Formula & Space group & Functional & Remark & Formation energy [eV/atom] \\
\hline
Hf2SeTe3 & P-3m1 & DFT (PBEsol) & doubtful: it includes the strain energy of another functional's geometry & -0.93 \\
Sc₃Te₂Se₂ & C2/m, No. 12 & r2SCAN+rVV10 & - & -1.72 \\
Ca₂ScAg₃ & P4/mmm, No. 123 & DFT (PBEsol) & - & -0.29 \\
Pd₈InGa₂ & Immm, No. 71 & r2SCAN meta-GGA & - & -0.52 \\
KBaBi & P6₃/mmc, No. 194 & DFT (PBEsol) & - & -0.76 \\
Ca₂Pd₆Ga & C2/m, No. 12 & DFT-LDA & doubtful: it includes the strain energy of another functional's geometry & -0.62 \\
FeCo₃Rh₄As₈ & Cm, No. 8 & DFT (PBEsol) & - & -0.40 \\
YPd₂Si & P6₃/mmc, No. 194 & DFT (PBEsol) & - & -0.93 \\